We ran PBEsol ΔSCF on r2SCAN geometries on a substitutional tin impurity at the hafnium site (Sn_Hf) in HfSiO4 (hafnium orthosilicate) (I4_1/amd) (charge 0, atom: O with 1 Si at 1.63 Å, 1 Sn at 2.09 Å and 1 Hf at 2.26 Å, 2.1 Å from the defect) (remark: such values missed their lab check) and found that its O 1s core-level shift relative to the perfect crystal is 0.12 eV.
When an O atom (in C5H7O2; bonded to C, and to Si of the surface; O-C 1.30 Å, O-surface Si 1.74 Å) of reacted acetylacetone (enol) (split into C5H7O2 (on Si) and H (on O)) on dehydrated amorphous SiO2 with strained, exposed Si sites and 1.4 free OH/nm² (θ = 0.69 nm⁻²) is calculated with PBEsol ΔSCF on r2SCAN+rVV10 geometries (remark: not checked against measurements; one small patch, and a learned potential made the glass; the surface is metastable, as it has a lower form; other products may be lower), the core-level shift (CLS) of O 1s with respect to O bound to C in the free acetylacetone molecule is 1.84 eV.
When an O atom (of a hydroxyl; neighbours In at 2.18 Å (which has 5 O), In at 2.26 Å (5 O), In at 2.28 Å (5 O); H at 0.999 Å; 1.0 Å from the defect) at interstitial H (charge +1; as a hydroxyl; nearest metals In at 2.5 Å, In at 2.5 Å, Zn at 2.6 Å, In at 2.7 Å and In at 2.7 Å) in low-density amorphous InGaZnO4 (4.75 g/cm³) is calculated with r2SCAN ΔSCF (remark: a learned potential made the glass; without the cell's charged background, about 0.2 eV higher per unit of positive charge), the ΔEB(O 1s) with respect to the pristine-film O average is 1.70 eV.
When an O atom (bonded to 3 Al at 1.83 to 1.90 Å; 2.6 Å from the defect's centre; 4.1 Å into the amorphous Al2O3 from the interface) at an O vacancy (charge 0; 5.8 Å into the amorphous Al2O3 from the interface) in a stack of Al2O3 on the cation-terminated In0.5Ga0.5As(001) surface is calculated with HSE06 ΔSCF (remark: atoms' shifts narrowly missed their lab check; one small model of the interface; the alloy is an ordered stand-in), the XPS binding-energy shift of O 1s from the same atom's defect-free value is -0.01 eV.
When an O atom (bonded to 2 Si at 1.63 to 1.65 Å with an angle of 153°; 3.2 Å from the defect's centre; 0.9 Å into the amorphous SiO2 from the interface) at an N dangling bond (backed by two Si) with Se in place of the N (charge 0; 2.1 Å into the amorphous SiO2 from the interface) in a stack of nitrided SiO2 on Si(001) is calculated with r2SCAN ΔSCF on HSE06 geometries (remark: atoms' shifts narrowly missed their lab check; one small model of the interface), the oxygen 1s binding energy minus its average over the interior of the amorphous SiO2 lacking the defect is -0.69 eV.
We ran HSE06 ΔSCF on r2SCAN+rVV10 geometries on an O atom (bonded to H and C, and to Si of the surface) of intact adsorbed EtOH on clean Si(100)-p(2×2) with buckled dimers (θ = 0.85 nm⁻²) (remark: not checked against measurements) and found that its core-level O 1s binding-energy shift (relative to O bonded to H and C in gaseous EtOH) is 1.11 eV.
We ran PBEsol ΔSCF on HSE06 geometries on an O atom (bonded to 2 Si at 1.64 to 1.66 Å with an angle of 141°; 4.2 Å from the defect's centre; 0.1 Å into the Si from the interface) at a Si dangling bond (backed by three Si) (charge -1; 0.3 Å into the Si from the interface) in a stack of Si(001) with an overlayer of HfSiO4 (remark: atoms' shifts narrowly missed their lab check; one small model of the interface) and found that its XPS binding-energy shift of O 1s from the same atom's defect-free value is -0.27 eV, its initial-state part of the defect-induced O 1s BE shift (same atom, with vs. without the defect) is -0.27 eV and its final-state relaxation contribution to the O 1s BE shift vs. the same atom with no defect is 0.00 eV.
We ran HSE06 ΔSCF on r2SCAN geometries on an O atom (of a hydroxyl; neighbours Ga at 2.12 Å (which has 5 O), In at 2.23 Å (5 O), In at 2.25 Å (5 O); H at 0.989 Å; 0.99 Å from the defect) at interstitial H (charge +1; as a hydroxyl; nearest metals In at 2.4 Å, Ga at 2.6 Å, In at 2.7 Å, In at 2.9 Å and Ga at 3.2 Å) in amorphous In-Ga oxide (In:Ga = 3:1) (remark: a learned potential made the glass; without the cell's charged background, about 0.2 eV higher per unit of positive charge) and found that its ΔEB(O 1s) with respect to the pristine-film O average is 2.22 eV.
When an O atom (in HO2; bonded to H and O, and to Zr of the surface) of reacted H2O2 (split into HO2 (on Zr) and H (on O)) on pristine (-111) facet of m-ZrO2 (θ = 0.75 nm⁻²) is calculated with r2SCAN ΔSCF on r2SCAN+rVV10 geometries (remark: not checked against measurements; other products may be lower; less sure, as electrons probably drifted into a level that the hole pulls down), the O 1s BE shift (ref. O bound to H and O in H2O2 gas) is -2.35 eV and the final-state (screening) part of the O 1s shift (relative to O bonded to H and O in gaseous H2O2) is -3.02 eV.
When the O atom (of those within 4 Å) whose 1s level changes most at an O vacancy holding one H (charge +1) in In-Ga-Zn oxide (amorphous, 1:2:1 metal atomic ratio) is calculated with HSE06 ΔSCF on r2SCAN geometries (remark: not checked against measurements; a learned potential made the glass; without the cell's charged background, about 0.2 eV higher per unit of positive charge; some sites include a lasting rearrangement of the glass), the O 1s core-level shift (CLS) averaged over 12 sites and referenced to the mean O binding energy in the defect-free film is 0.20 eV, the O 1s binding energy minus its mean over O atoms in the defect-free film, lowest of 12 sites is -0.15 eV and the O 1s core-level binding energy shift relative to the O average in the defect-free film (maximum over 12 sites) is 0.96 eV.
We ran HSE06 ΔSCF on an O atom (bonded to 1 Ga at 1.87 Å, 1 Hf at 1.97 Å and 1 Zn at 2.01 Å; bonded to the added Hf; 1.4 Å into the amorphous InGa3Zn2O8 from the interface) at Hf on Ga's site with added H (charge +2; 2.5 Å into the amorphous InGa3Zn2O8 from the interface) in a stack of amorphous Al2O3 on amorphous InGa3Zn2O8 (remark: atoms' shifts narrowly missed their lab check; one small model of the interface; includes a wider rearrangement of the stack) and found that its XPS binding-energy shift of O 1s from the same atom's defect-free value is 0.27 eV.
When an O atom (bonded to 1 Si at 1.59 Å and 1 In at 2.00 Å with an angle of 144°; 2.6 Å from the defect's centre; 1.1 Å into the amorphous SiO2 from the interface) at an O vacancy (charge +2; 1.3 Å into the amorphous InGaZnO4 from the interface) in a stack of a-SiO2/a-InGaZnO4 stack is calculated with HSE06 ΔSCF (remark: atoms' shifts narrowly missed their lab check; one small model of the interface; includes a wider rearrangement of the stack; atoms move off their sites; includes this model's interface dipole; not converged with the cell's size), the oxygen 1s binding energy minus its average over the interior of the amorphous InGaZnO4 lacking the defect is 0.66 eV.
When an O atom (neighbours In at 2.08 Å (which has 5 O), In at 2.11 Å (5 O), In at 2.28 Å (6 O), In at 2.49 Å (6 O)) in amorphous ternary oxide containing indium and zinc in a mole ratio of 1 to 1 (undefected host, quenched structure no. 1) is calculated with HSE06 ΔSCF on r2SCAN geometries (remark: not checked against measurements; a learned potential made the glass), the ΔEB(O 1s) with respect to the pristine-film O average is 0.08 eV.
When an O atom (in CO; bonded to C; accepting an H bond from N) of reacted CO (turned into CH2NO (with NH2 from the slab, on Si)) on NH2/NH-terminated β-Si3N4(0001) with 6.0 NH2 nm⁻² and 6.0 NH nm⁻² (θ = 0.67 nm⁻²) is calculated with r2SCAN ΔSCF on r2SCAN+rVV10 geometries (remark: not checked against measurements; other products may be lower; less sure, as electrons probably drifted into a level that the hole pulls down), the O 1s BE shift (reference: O attached to C in CO vapor) is -7.82 eV and the electronic relaxation part of the oxygen 1s XPS shift, referenced to O attached to C in CO vapour is -3.28 eV.
We ran r2SCAN ΔSCF on r2SCAN+rVV10 geometries on an O atom (bonded to 3 Ir of the surface) of reacted N2O (split into N2 (on Ir) and O (on Ir)) on bare Ir(111) (coverage 0.98 per nm²) (remark: not checked against measurements; other products may be lower) and found that its O 1s XPS chemical shift referenced to O bonded to N in the free N2O molecule after addition of the adsorbate-free surface's work function is -6.11 eV, its ΔBE_initial(O 1s) vs. O bonded to N in N2O(g), with Φ of the adsorbate-free surface added is -0.34 eV and its screening term in ΔEB(O 1s) relative to N-bound O in N2O(g), with the adsorbate-free work function φ added to the Fermi-referenced EB is -5.77 eV.
When an O atom (neighbours Ga at 1.86 Å (which has 4 O), Zn at 1.97 Å (4 O), Zn at 2.01 Å (4 O), Zn at 2.34 Å (4 O); 1.54 Å from the defect) at an O vacancy (charge +2; the missing O was bonded to 2 Ga and 2 Zn; nearest metals Zn at 1.6 Å, Zn at 2.1 Å, Ga at 2.4 Å, Ga at 2.9 Å and Zn at 3.1 Å) in amorphous Ga-Zn oxide (Ga:Zn = 1:2) is calculated with HSE06 ΔSCF on r2SCAN geometries (remark: not checked against measurements; a learned potential made the glass; includes a lasting rearrangement of the glass; without the cell's charged background, about 0.2 eV higher per unit of positive charge), the ΔEB(O 1s) with respect to the pristine-film O average is 0.68 eV.
When an O atom (neighbours Ga at 1.87 Å (which has 4 O), In at 2.15 Å (5 O), In at 2.17 Å (5 O); 2.83 Å from the defect) at an O vacancy holding one H (charge +1; as H on metal; the missing O was bonded to 1 In, 1 Ga and 2 Zn; nearest metals Zn at 2.0 Å, Zn at 2.0 Å, In at 2.5 Å, Ga at 2.9 Å and Ga at 3.2 Å) in In-Ga-Zn oxide (amorphous, 3:1:2 metal atomic ratio) is calculated with r2SCAN ΔSCF (remark: not checked against measurements; a learned potential made the glass; without the cell's charged background, about 0.2 eV higher per unit of positive charge), the ΔEB(O 1s) with respect to the pristine-film O average is 0.31 eV.
When an O atom (bonded to 1 Si at 1.60 Å and 2 Hf at 2.09 to 2.23 Å; 0.1 Å into the amorphous HfO2 from the SiO2/HfO2 interface nearest the channel's lower face) in a stack of HfO2/SiO2 dielectric stack on the (001) surface of Si0.75Ge0.25 constrained in plane to the Si lattice constant is calculated with PBEsol ΔSCF on HSE06 geometries (remark: atoms' shifts narrowly missed their lab check; one small model of the interface; the alloy is an ordered stand-in; includes this model's interface dipole), the O 1s XPS chemical shift referenced to the mean line in the interior of the amorphous SiO2 above the channel is -0.50 eV, the oxygen 1s chemical shift excluding final-state screening, referred to the average photoemission line inside the amorphous SiO2 on the upper surface of the channel is 0.01 eV and the final-state (FS) part of the oxygen 1s photoemission shift, measured from the average line inside the amorphous SiO2 atop the channel is -0.51 eV.
We ran r2SCAN ΔSCF on HSE06 geometries on an O atom (bonded to 1 H at 1.00 Å, 1 Ga at 1.87 Å and 1 Zn at 1.97 Å; bonded to the added H; 2.5 Å into the amorphous In3GaZn2O8 from the interface) at an O vacancy with added 2 H (charge +4; 0.3 Å into the amorphous In3GaZn2O8 from the interface) in a stack of amorphous Al2O3 on amorphous In3GaZn2O8 (remark: atoms' shifts narrowly missed their lab check; one small model of the interface; includes a wider rearrangement of the stack; the passivant doesn't stay bonded at the defect; a lower structure may be missing) and found that its oxygen 1s binding energy minus its average over the interior of the amorphous In3GaZn2O8 lacking the defect is 2.09 eV.
When an O atom (bonded to 1 Ga at 1.83 Å, 1 Zn at 2.04 Å and 1 In at 2.09 Å; 4.9 Å into the amorphous InGaZnO4 from the interface) in a stack of a-Al2O3/a-InGaZnO4 stack is calculated with PBEsol ΔSCF on HSE06 geometries (remark: atoms' shifts narrowly missed their lab check; one small model of the interface), the O 1s chemical shift from the average binding energy in the bulk-like region of the amorphous InGaZnO4 is -0.38 eV, the O 1s BE shift due to initial-state effects, relative to the average BE inside the a-InGaZnO4 layer is -0.48 eV and the final-state part of the O 1s CLS (vs. a-InGaZnO4 interior mean) is 0.10 eV.
We ran PBEsol ΔSCF on r2SCAN geometries on the complex formed by an oxygen vacancy defect and a substitutional zirconium impurity at the hafnium site (Vac_O–Zr_Hf) in monoclinic hafnium dioxide (charge 0, on the O site with 4 Hf at 2.14 to 2.25 Å, atom: O with 3 Hf at 2.16 to 2.21 Å and 1 Zr at 2.22 Å, 2.2 Å from the defect) (remark: such values missed their lab check) and found that its O 1s BE shift referenced to the same crystallographic site in the pristine host is 0.04 eV and its O 1s core-level binding energy shift relative to the average over O sites in the perfect crystal is 0.28 eV.